First-principles data

Task: estimate the DFT (r2SCAN) result for the (0 2 1) surface of Ti₅B₆ [Cmmm, no. 65] (outermost layer Ti, subsurface Ti and B).
Answer: work function 2.9 eV

Q: What does DFT (r2SCAN) give for the (110) surface of PtAlSi [F-43m] (ending in half a plane of PtAlSi over PtAlSi)?
A: The work function is 4.7 eV.

Q: What does DFT (r2SCAN) give for the (0 0 1) surface of Fe₇SnN₂ [P4/mmm, no. 123] (outermost layer FeSn, subsurface N)?
A: The work function is 4.3 eV.

Task: estimate the DFT (r2SCAN) result for the (0001) surface of Sc₄Ni₂IrCu [R3̄m, no. 166] (outermost layer Cu, subsurface Sc).
Answer: work function 3.6 eV

Task: estimate the DFT (r2SCAN) result for the (4 0 1̄) surface of Nb₂VSe₄ [C2/m, no. 12] (outermost layer Se, subsurface Nb, Se and Nb).
Answer: work function 4.9 eV

Task: estimate the DFT (r2SCAN) result for the (1 0 1̄) surface of Ca₄Ir₈As₇ [P2₁/m, no. 11] (outermost layer half a plane of As, subsurface Ir, Ir, Ca, Ir, As, 2 As and CaIr).
Answer: work function 4.4 eV

Q: What does DFT (r2SCAN) give for the (10-11) surface of Mg3Ir [P63cm] (ending in MgIr over 2 Mg)?
A: The work function is 3.7 eV.

Task: estimate the DFT (r2SCAN) result for the (1 0 1) surface of TmCr₄Al₈ [I4/mmm, no. 139] (outermost layer half a plane of Al, subsurface TmCr₂Al₂).
Answer: work function 4.0 eV

Q: What does DFT (r2SCAN) give for the (0 0 1) surface of ZrMnIr [Imma, no. 74] (outermost layer Zr, subsurface 2 Ir and Zr)?
A: The work function is 3.5 eV.

Task: estimate the DFT (r2SCAN) result for the (1 1 0) surface of CaAu₃Ga [Pa3̄, no. 205] (outermost layer half a plane of Ca₂Ga₂, subsurface Au).
Answer: work function 3.5 eV

Task: estimate the DFT (r2SCAN) result for the (213̄4) surface of Y₆RuO₁₂ [R3̄, no. 148] (outermost layer 2 O, subsurface Y₂O).
Answer: work function 5.0 eV

Task: estimate the DFT (r2SCAN) result for the (112̄0) surface of ScPd₂Zn₃ [P6/mmm, no. 191] (outermost layer ScPd₂Zn, subsurface 2 Zn).
Answer: work function 3.8 eV

Task: estimate the DFT (r2SCAN) result for the (1 0 0) surface of LaMgNi₄ [F4̄3m, no. 216] (outermost layer 2 Ni, subsurface La).
Answer: work function 3.7 eV

Task: estimate the DFT (r2SCAN) result for the (100) surface of SrIrIn6 [Pmma] (ending in 2 In over In).
Answer: work function 4.5 eV

Q: What does DFT (r2SCAN) give for the (100) surface of Ru2Si [C2/m] (ending in Ru over Si)?
A: The work function is 4.1 eV.

Q: What does DFT (r2SCAN) give for the (1 0 0) surface of Ti₄Cr₃Mn₅ [Amm2, no. 38] (outermost layer Ti, subsurface Cr, Ti and CrMn₂)?
A: The work function is 4.0 eV.